r²SCAN shifted to the HSE06 gap predicts that AcBiTiO6 in P-31c has a refractive index at long wavelengths of 2.12, an electronic permittivity of 4.50, a refractive index at 589 nm of 2.21, a birefringence at long wavelengths of 0.138, a birefringence at 589 nm of 0.173 and a Abbe number of 16.